Computed values

Formula & Space group & System & Method & Remark & Result \\
\hline
CH$_{3}$C(C)CH$_{2}$(ads) → CH$_{3}$C(C)CH(ads) + H(ads) on the Ir(111) surface & - & - & RPBE//rev-vdW-DF2 & not checked against measurements & energy change of the surface reaction, each species adsorbed on its own 0.13 eV \\
t-HfO$_{2}$ (001) slab in vacuum (P42/nmc, 4 cation layers) & - & indexed on a 3.6 × 3.6 × 5.2 Å cell, with 2 H2O taken up on each face per 25 Å² cell & r2SCAN+rVV10 & not checked against measurements; the film left that phase as it relaxed, and what it became depends on the search & mean bond length in cation plane 1 from each surface, averaged over both sides 2.128 Å; mean bond length in cation plane 2 from each surface, averaged over both sides 2.129 Å \\
α-quartz silicon dioxide & P3$_{2}$21, #154 & $\mathrm{N_{O}}$–$\mathrm{H_{i}}$ pair, charge -1, spin 1/2, about C1 symmetry, nucleus: O with 2 Si at 1.60 to 1.62 Å, 3.63 Å from the atom with the most spin & PBEsol on HSE06 geometries & this charge is never the stable one & a$_{iso}$(¹⁷O) -18.8 MHz; ¹⁷O dipolar hyperfine coupling T (A∥ = a$_{iso}$ + 2T) -0.35 MHz; C$_{Q}$(¹⁷O) -5.04 MHz; ∫(ρ↑ − ρ↓) dV over the atom's Voronoi cell 0.007 electrons \\
Ru (ruthenium metal) & P6$_{3}$/mmc, #194 & Mo impurity on the (0001) surface, unreconstructed, with the A step (close-packed, with a square microfacet), on the vicinal (01-19) surface with terraces 10.5 Å wide on average, between A and B steps in turn, one Mo per 8.1 Å of step, with Mo as an adatom on the terrace, in an fcc hollow & GGA-PBEsol & - & perpendicular distance d$_{⊥}$ above the bulk-terminated terrace 1.67 Å; minimum Mo-Ru distance 2.32 Å \\
wurtzite aluminum nitride & P6$_{3}$mc, #186 & $\mathrm{Ni_{Al}}$ center, neutral, 3 unpaired electrons, 1e20 defects/cm³, 300 K, relaxation-time approximation & r2SCAN + T-matrix and Boltzmann transport & this method missed its lab check; leaves out scattering by the defect's spin or reorientation & 50% accumulation frequency of the lattice thermal conductivity 3.4 THz; phonon MFP at 50% thermal conductivity accumulation 540 nm \\
amorphous 1:1:2 indium-gallium-zinc oxide & - & O atom (bonded to 1 In, 1 Ga and 1 Zn; 2.86 Å from the defect) at interstitial H (charge +1; as a hydroxyl; nearest metals Ga at 2.5 Å, Zn at 2.6 Å, Zn at 2.6 Å, Ga at 2.7 Å and In at 2.7 Å) & LAK on r2SCAN geometries & such values missed their lab check; a learned potential made the glass & ¹⁷O quadrupolar coupling constant C_Q -2.72 MHz \\
the gas-phase ion-pair formation e⁻ + Me2C=CH2 → CH3C(CH2)2⁺ + H⁻ + e⁻ & - & parent molecule: isobutene & CCSD(T)//ωB97X-D3(BJ) & not checked against measurements & thermodynamic threshold energy at 0 K 10.92 eV \\
Si(100)-2×1 with the dangling bond of every dimer atom saturated by one F & - & etch step F2(g) → F (on a further Si) + F (on the site's neighbour Si and the site's own Sn), with the surface's Si-Sn (the named bond) parted (the first reaction of F2 near the Sn-Si back bond of (*Si)2SnF2; once the site has reacted with 1 F2; Sn in place of the reacting Si atom), 1.18 nm² cell & r2SCAN+rVV10 & its k-points omit Γ, so the gap may be too wide & calculated pre-reaction bandgap of the thin slab with surface states 1.40 eV; calculated bandgap of the thin slab with surface states in the adsorbed-product configuration 1.38 eV \\
Si–O bond-breaking reaction between H2O and the organosilicate low-k model compound Si(CH$_{3}$)(OH)$_{2}$-OSiH$_{3}$ in the aqueous phase & - & 3 further explicit waters, in pure water, associative path & DLPNO-CCSD(T)/CBS//B3LYP-D4 plus ωB97M-V/SMD solvation & this method missed its lab check & free energy of activation ΔG$_{act}$ (25 °C, max. rise from reactants or any prior minimum) 117.7 kJ/mol; log10 of the pseudo-first-order Eyring rate constant per bond in s⁻¹ at 25 °C in pure water -7.8 \\
isolated neutral Y–Sn diatomic system & - & lowest electronic state found, positive if the Sn end is positive & scalar-relativistic r2SCAN & - & μ(R = 0.3 Å) -1.31 D; μ(R = 0.35 Å) -2.51 D; μ(R = 0.4 Å) -0.93 D; μ(R = 0.45 Å) -0.54 D; μ(R = 0.5 Å) -2.91 D; μ(R = 0.6 Å) -4.56 D \\
single Rh adatom on diamond(111), with one H on each top C atom & - & - & transition-state theory on r2SCAN+rVV10 & this method missed its lab check on barriers; it has partly or wholly broken a bond of the surface; the prefactor is assumed, and may be tenfold off & hop frequency per pathway in the easiest direction at 25 °C 6.6e-10 s⁻¹; hop frequency per pathway in the easiest direction at 100 °C 2.2e-05 s⁻¹; hop frequency per pathway in the easiest direction at 250 °C 3.3 s⁻¹; hop frequency per pathway in the easiest direction at 400 °C 2600 s⁻¹ \\
gas-phase reaction Bi(NMe2)3 → BiH(NMe2)2 + MeN=CH2 & - & - & transition-state theory on CCSD(T)//PBE0-D3(BJ) & not checked against measurements & log10[k∞(200 °C)/s⁻¹] -9.2; log10[k∞(300 °C)/s⁻¹] -5.2; log10[k∞(400 °C)/s⁻¹] -2.4 \\
amorphous InGaZnO$_{4}$ with a low mass density of 5.53 g cm⁻³ & - & Zn atom (bonded to 4 O; 3.56 Å from the defect) at interstitial H (charge +1; as a hydroxyl; nearest metals In at 2.6 Å, Zn at 2.7 Å, In at 2.8 Å, Ga at 3.0 Å and In at 3.1 Å) & r²SCAN & not checked against measurements; a learned potential made the glass; without the cell's charged background, about 0.2 eV higher per unit of positive charge; with the core hole its sign may differ & ΔE$_{B}$(Zn 1s, initial state) with respect to the pristine-film Zn average 0.11 eV; Zn 1s binding energy shift in the initial-state approximation, relative to the same atom without the defect -0.01 eV \\
elementary step cyclo[C(CH$_{2}$)CHCHCHCHCH]* → cyclo[C(CH)CHCHCHCHCH]* + H* on the Mo(110) surface & - & - & harmonic transition-state theory on RPBE//rev-vdW-DF2 & - & decadic logarithm of the forward rate coefficient in s⁻¹ at 200 °C 5.2; decadic logarithm of the forward rate coefficient in s⁻¹ at 300 °C 6.6; decadic logarithm of the forward rate coefficient in s⁻¹ at 400 °C 7.6; log10 of the reverse rate coefficient in s⁻¹ per surface site at 300 °C, for unit coverages of the reacting species 5.4 \\
amorphous 3:2:1 indium-gallium-zinc oxide & - & O atom (neighbours Ga at 1.84 Å (which has 4 O), Ga at 1.88 Å (4 O), Zn at 2.02 Å (5 O); H at 2.22 Å; 2.22 Å from the defect) at interstitial H (charge 0; as H on metal; nearest metals Zn at 1.7 Å, Zn at 2.3 Å, Ga at 2.9 Å, Ga at 3.2 Å and Ga at 3.3 Å) & r²SCAN & a learned potential made the glass; the structure isn't a minimum in HSE06; this form is never the stable one in HSE06 & s-orbital spin population in the atom's PAW sphere 0.005 electrons; p contribution to the atom's net spin in its projector augmented-wave (PAW) sphere 0.092 electrons \\
Si-H bond cleavage in Si(OSiH$_{3}$)$_{3}$-H (cluster model of Si native oxide) by aqueous HF$_{2}$⁻ & - & 3 further explicit waters, etchant at 1 mol/L, associative path & LC-ωPBE-D3(BJ)/SMD//B3LYP-D4 & this method missed its lab check & free energy of activation ΔG$_{act}$ (25 °C, max. rise from reactants or any prior minimum) 92.1 kJ/mol; per-bond log10 TST rate (rate in s⁻¹) for 1 M etchant at T = 25 °C -3.3 \\
isolated neutral H–Al diatomic system & - & lowest electronic state found, classical scattering by the repulsive part of the potential, by centre-of-mass energy & scalar-relativistic r2SCAN & not checked against measurements & momentum-transfer cross section at 100 eV 0.642 Å²; momentum-transfer cross section at 300 eV 0.226 Å²; momentum-transfer cross section at 1000 eV 0.0631 Å² \\
antipolar Pbca ZrO$_{2}$ co-doped with 12.5% La on the cation sublattice and 6.25% F on the anion sublattice & - & stress-free, one quasi-random Zr28La4O60F4 cell & r2SCAN+rVV10 & - & effective coordination of F atoms 2.7; mean bond length around F 2.248 Å \\
near-interfacial V_O in an amorphous SiO$_{2}$/InGaZnO$_{4}$ bilayer, both layers amorphous & - & 0.3 Å into the amorphous SiO2 from interface 1, total charge +2, reaction: H in the O vacancy + H on a nearby anion → the vacancy + H2 & r²SCAN & one path at one site in one model; the H2 is bound to the site; a doubtful saddle; no saddle lies above both ends; not checked against measurements & E$_{a}$,fwd 1.88 eV; reverse reaction barrier 0.00 eV \\
vacancy-compensated Zn-doped Pca2₁ Hf$_{0.5}$Zr$_{0.5}$O$_{2}$, Zn on 9.38% of cation sites and vacancies on 4.69% of O sites & - & stress-free, one quasi-random Zr15Hf14Zn3O61 cell & r²SCAN & not checked against measurements & ε$_{∞}$ (mean) 4.76 \\
gas-phase abstraction CuI + H → Cu + HI & - & - & ωB97M-V//ωB97X-D3(BJ) & this method missed its lab check on transition metals' reaction enthalpies & heat of reaction ΔH at 298 K -19.5 kJ/mol; Δ$_{r}$G(100 °C, 1 bar) -20.3 kJ/mol; Δ$_{r}$G(200 °C, 1 bar) -20.3 kJ/mol; Δ$_{r}$G(300 °C, 1 bar) -20.1 kJ/mol; Δ$_{r}$G(400 °C, 1 bar) -19.9 kJ/mol \\
surface decomposition of Co(PF$_{3}$)* to Co* + PF$_{3}$* over Co(0001) & - & - & rev-vdW-DF2 & this method missed its lab check; a bond is so stretched that an adsorbate may be little more than its pieces; a ligand is bound by another atom than usual; no saddle, as the path falls straight to the products; the top lies below the separated reactants or products & top of the proposed energy profile, referenced to the adsorbed reactant -0.04 eV \\
the third transition state in the aqueous cleavage of the B-N bond of B(NH2)(OH)-NHB(NH2)2 (a cluster model of boron nitride) by OH⁻ & - & 3 further explicit waters, etchant at 1 mol/L, associative path; at this point: B-N breaks & ωB97M-V/SMD//B3LYP-D4 & - & WBI of the B–N bond to the leaving group 0.25; net atomic charge of the boron centre from intrinsic atomic orbitals 0.86 e; IAO charge on the leaving N -0.79 e \\
Σ43 (335)[1-10] symmetric tilt grain boundary in rock-salt TaC & - & - & r2SCAN + Landauer transport & this method missed its lab check on pure metals' clean boundaries; may not be converged & resistance-area product 1.14 fΩ m²; mean electron reflectance 56.3 %; area-normalized Landauer conductance 0.4922 ×10¹⁵ S/m² \\